DFT results

crystal; space group; case; method; calculated band gap [eV]
monoclinic LaSi2Zn; P2_1/m; -; optB88-vdW; 0.00
rhombohedral ordered MgSe0.8Te0.2; R3m; -; DFT (PBEsol); 1.42
monoclinic C4H7BrINS2; Cc; -; SCAN0; 4.49
CsCl-type InRh; -; (001) biaxial strain, ε = -1.5%; WC; 0.00
tetragonal CoNiY2; P4/mmm; -; DFT (PBEsol); 0.00
orthorhombic CGe2Si7; Imm2; -; HSE06 hybrid DFT; 0.50
tetragonal S2TeY2; I4/mmm; -; HSE06 hybrid DFT; 1.36
orthorhombic CoNiSn8; C222; -; r2SCAN+rVV10; 0.00